GGA-PBEsol run on La2Ni3Sn in No. 187 finished: lowest optical phonon at the zone centre (negative if imaginary) = 37.40 cm⁻¹
GGA-PBEsol run on AgBaSiZn2 in No. 107 finished: resistivity times mean free path, ρλ (in the basal plane) = 13.38 10⁻¹⁶ Ω m², resistivity times mean free path, ρλ (along c) = 16.55 10⁻¹⁶ Ω m², Poisson's ratio (Hill average) = 0.297, longitudinal speed of sound in a polycrystal = 4.065 km/s, transverse speed of sound in a polycrystal = 2.185 km/s, elastic Debye temperature = 263.6 K
SevenNet-0 (machine-learned potential) run on ScCuCoGa in F-43m finished: shear modulus (Hill average) = 12.09 GPa, Young's modulus (Hill average) = 35.09 GPa, elastic constant C11 = 123.8 GPa, elastic constant C12 = 118.2 GPa, elastic constant C44 = 28.24 GPa, Poisson's ratio (Hill average) = 0.451
GGA-PBEsol run on Li2S2ScSe2Tl in No. 1 (remark: without LO-TO splitting) finished: top optical phonon = 364 cm⁻¹